Computed values

When K2SnO2 (Immm) is calculated with DFT-PBEsol, the calculated band gap is 0.0 eV.
When NbTaK2Se6 (P4/mmm) is calculated with WC, the calculated band gap is 0.0 eV.
We ran DFT-PBEsol on NiAs-type molybdenum mononitride (+0.5% uniaxial strain parallel to [0001]) and found that its wavenumber of the lowest-lying optical phonon at the Brillouin zone centre (negative if imaginary) is 118.5 cm^-1.
We ran DFT (LDA) on edgarbaileyite (Hg6Si2O7) (+1.6% uniaxial strain parallel to [100]) and found that its direction-averaged hole mass m_h (harmonic mean) is 0.721 m0.
We ran r²SCAN+D3(BJ) on In8Se5S3 (P3m1) and found that its CBM effective mass is 0.15 m0.
We ran DFT-r2SCAN on SnSi2Ge3 (Cc) and found that its length of lattice vector a is 7.006 angstrom, its cell length b is 12.16 angstrom, its unit-cell edge length c is 6.997 angstrom, its density is 4.636 g cm⁻³, its avg. NN distance r_NN is 2.432 angstrom and its conventional-cell β is 109.2 °.
When AlLaS3 (I-4m2) (keeping the LaAlSe3 lattice) is calculated with PBE+D3(BJ), the elastic constant C44 is 9.27 GPa, the isotropic Poisson ratio (VRH) is 0.271, the polycrystalline longitudinal sound velocity is 4.621 km s⁻¹, the shear sound speed (polycrystalline) is 2.589 km s⁻¹ and the θ_D from the mean sound velocity is 278.3 K.
When Ga3AlSbPAs2 (Pm) (+1.5% biaxial strain in the (001) plane) is calculated with GFN1-xTB (tight binding), the cell volume per atom is 25 Å3/atom.
When PbGe2 (P-6m2) is calculated with AM05, the density of states within about 0.4 eV of the Fermi energy is 0.222 states/eV per atom.
We ran DFT-PBEsol on Li4TeSeO8 (Amm2) (+1.5% (001) biaxial strain) and found that its cell volume per atom is 12 Å3/atom.
When B1 aluminum nitride is calculated with r²SCANh, the calculated band gap is 6.1 eV. In experiments on AlN (2H, P63mc), the band gap is 6.2 eV (300 K).
We ran DFT (LDA) on cubic perovskite potassium lead tribromide and found that its elastic constant C44 is 2.84 GPa and its isotropic Poisson ratio (VRH) is 0.343.
We ran PET-OMat-S (machine-learned potential) on Pb2TiFeO6 (P4/mmm) (remark: without LO-TO splitting) and found that its maximum zone-center phonon frequency (no LO-TO splitting) is 540 cm^-1.
When NbAuCGe (R3m) is calculated with DFT (LDA), the density of states within about 0.2 eV of the Fermi energy is 0.427 states/eV per atom and the mean carrier speed at the Fermi energy is 5.086 10⁵ m/s.
We ran MACE-MPA-0 (machine-learned potential) on Ga4P3N (Amm2) (remark: without LO-TO splitting) and found that its maximum zone-center phonon frequency (no LO-TO splitting) is 415 cm^-1.
We ran DFT-PBEsol on Nb2ZnCdSe7 (C2) and found that its direction-averaged hole mass m_h (harmonic mean) is 0.352 m0.
When Zr3MoC4 (C2/m) is calculated with MACE-MPA-0 (machine-learned potential), the cell volume per atom is 12 Å3/atom.
When BiVN2F2 (Cmmm) is calculated with revTPSS, the total magnetic moment per atom is 0.2 μB per atom.
When AlGaB2N4 (Amm2) (+1% uniaxial strain parallel to [100]) is calculated with DFT (LDA) (remark: doubtful), the CBM effective mass is 0.49 m0.
When PbNi2Co2Ge (P3m1) (at a pressure of 5 GPa) is calculated with SCAN, the calculated band gap is 0.0 eV.
When Ga6AlP2As5 (R3m) is calculated with DFT-PBEsol, the CBM effective mass is 0.06 m0.
We ran DFT-PBEsol on Al4NiPt2Co (Amm2) (+4.5% (001) biaxial strain) and found that its density of states within about 0.2 eV of the Fermi energy is 0.579 states/eV per atom, its total energy per atom referenced to zero strain is 42.50 meV/atom and its mean in-plane stress σ_∥ (positive = tensile) is 11.05 GPa.
We ran MACE-MPA-0 (machine-learned potential) on Zr7C3N4 (C2/m) (-1.6% (001) biaxial strain) and found that its cell volume per atom is 12 Å3/atom.
We ran GW (G0W0@PBE) on Mo2SSe2Te (P3m1) (-1.6% biaxial strain in the (0001) plane) and found that its calculated E_g (direct) is 1.372 eV.